At the r2SCANh level, monoclinic Au2 C4 N4 Pd1 Rb2 (C2/c, no. 15) shows a calculated least direct gap of 3.73 eV, a calculated band gap with spin-orbit coupling of 3.68 eV, a density of 4.57 g/cm³ and an energy above competing phases of 252 meV/atom.
According to r2SCAN, orthorhombic Mn2 Se3 Zn1 (Imm2, no. 44) has a net magnetic moment of 0.0 μB per atom.
According to HSEsol, CaInAlTe4 (I-4) has a net magnetic moment of 0.0 μB per atom.
According to DD-r2SCANH, monoclinic Li1 N6 Na2 O2 Sc1 (C2/m, no. 12) has a calculated band gap of 6.5 eV.
At the r2SCAN+U level, alpha-NaFeO2-type lithium iron(III) oxide shows a formation energy of -1.4 eV per atom. In experiments on LiFeO2 (cubic, Fm-3m), the formation enthalpy is -769 kJ/mol (298 K).
At the PBE level, K3PdAs (Cmcm) shows a volume of 34 Å³ per atom.
According to r2SCAN+U, h-yttrium orthoferrite (P6_3/mmc, no. 194) has a largest atomic moment of 3.87 μB, a magnetisation of 0.00 T and a lead of parallel spins over the best other order of -147 meV per magnetic atom. As measured, YFeO3 (Pnma) has a saturation magnetisation of 0.0105 T (orthoferrite, weak net moment).
According to PET-MAD, harmonic (on a structure that the potential relaxed and DFT didn't), TiRuAs (P-62m) has a lowest optical phonon at Γ (negative if imaginary) by a learned potential of 31 cm⁻¹, a highest phonon at Γ without the LO shift by a learned potential of 299 cm⁻¹, a lowest phonon among the waves that double the cell (negative if imaginary) by a learned potential of -43 cm⁻¹, a most imaginary phonon (negative, or 0 if there is none) by a learned potential of -43 cm⁻¹ and a top of the phonon spectrum by a learned potential of 317 cm⁻¹.
According to r2SCAN, MgFeInS4 (P21/m) has a density of 3.40 g/cm³, an energy above competing phases of 61 meV/atom and a cohesive energy of 3.83 eV/atom.
According to r2SCAN, tetragonal K1 Mg2 O4 Yb1 (P4/mmm, no. 123) has a net magnetic moment of 0.0 μB per atom.
According to PBEsol, orthorhombic Mn1 O6 Pt3 (Cmmm, no. 65) has a largest atomic moment of 4.01 μB, a magnetisation of 0.00 T and a lead of parallel spins over the best other order of -38 meV per magnetic atom.
At the HSE06 level, NiAs-type magnesium telluride (P6_3/mmc, no. 194) shows a formation energy of -1.0 eV per atom. Experimentally, MgTe (wurtzite (B4), P63mc) has a formation enthalpy of -208 kJ/mol (298 K).